First-principles data

the gas-phase dissociative electron attachment e⁻ + ZnMeEt → ZnEt + CH3⁻ / B2GP-PLYP-D3(BJ)//ωB97X-D3(BJ) (remark: not checked against measurements) / thermochemical threshold at 0 K 3.06 eV
gas-phase dissociative ionization e⁻ + BMe(NMe2) → BMe + NMe2⁺ + 2 e⁻ / CCSD(T)//ωB97X-D3(BJ) (remark: not checked against measurements; a ground state's spin is unsure; the ion is taken intact, though it has a lower isomer) / thermochemical threshold at 0 K 12.99 eV